Calculated properties

- triclinic MoTe4Br in P-1, triclinic: r2SCAN+rVV10 electron effective mass m_e* at 6° from the (001) normal 0.25 mₑ, electron effective mass m_e* (19° off the b-axis) 0.89 mₑ, electron effective mass in a direction tilted 6 degrees from the a axis 1.1 mₑ
- tetragonal Ca4YPt5 in P4/mmm, tetragonal: r²SCAN spectral width of the indefinite-permittivity range 0.00 eV, mean imaginary part of the interband dielectric function from 800 to 2500 nm 40
- Ba2PuO5 in C2/c: r²SCAN size of the spin moment per plutonium atom with spin-orbit interaction included 1.78 μ_B
- cubic ZrCo4Pd in F-43m, cubic: r²SCAN d ln μ/d ln V of the magnetic moment μ 0.76, bulk modulus B 187 GPa
- rhombohedral K2Zn3AcF12 in R-3m, rhombohedral: r²SCAN total spin mag. moment incl. SO coupling 1.00 μB per formula unit
- tetragonal La4NiZn3 in P4/mmm, tetragonal: r²SCAN ε_1 at 633 nm -3.1, ε_2 at 633 nm 21
- TaNbCrFe in P4mm: r²SCAN d ln μ/d ln V of the magnetic moment μ 4.86, bulk modulus B 194 GPa
- orthorhombic Ba4Ir in Fdd2, orthorhombic, 193Ir Mössbauer parameters: r²SCAN Ir IS vs. Ir metal 3.03 mm/s
- orthorhombic Ca2Au9Zn3 in C222, orthorhombic: r²SCAN Im ε_inter at ħω = 3 eV 6.3, Im ε_inter at ħω = 5 eV 5.1
- Sc6MgZn5 in Immm: r²SCAN (remark: metallic, and in good metals electrons carry most of the heat) bulk/shear modulus ratio 1.62, longitudinal wave speed c_L 5.53 km/s, transverse speed of sound 3.22 km/s, average sound velocity 3.57 km/s, Debye temperature θ_D 398 K, minimum lattice thermal conductivity 0.93 W/(m·K)
- Pb2TmSbO6 in R-3: r2SCAN shifted to the HSE06 gap (remark: 4f levels left out) photon energy at which the direct absorption coefficient reaches 1 μm⁻¹ 3.99 eV, calculated energy difference ΔE (absorption onset minus band gap) 0.00 eV, photon energy at which the direct absorption coefficient reaches 10 μm⁻¹ 4.45 eV, 589 nm absorption coefficient due to k-conserving transitions 0.00 per μm, ideal solar cell efficiency for a 0.5 μm thick absorber with direct absorption only 0.0 %
- tetragonal CaPb2Cl6 in P42/mnm, tetragonal: r2SCAN+rVV10 formation energy per atom -1.85 eV atom⁻¹
- La3FeO6 in Cmc21: r2SCAN+U bulk/shear modulus ratio 2.62, longitudinal wave speed c_L 5.59 km/s, transverse speed of sound 2.81 km/s, average sound velocity 3.15 km/s, Debye temperature θ_D 373 K, minimum lattice thermal conductivity 0.99 W/(m·K)
- Mn3Pd12Sn in P4/mmm: r²SCAN first-neighbor distance r(Mn–Pd) 2.75 Å, closest Pd–Pd contact distance 2.75 Å, first-neighbor distance r(Pd–Sn) 2.78 Å
- Co2HfGa in Fm-3m: r²SCAN ε_1 at 633 nm 9.8, ε_2 at 633 nm 18
- C7H6O2 in P21/c: r2SCAN+rVV10 average QTAIM charge of C 0.20 e, average QTAIM charge of H 0.17 e, average QTAIM charge of O -1.20 e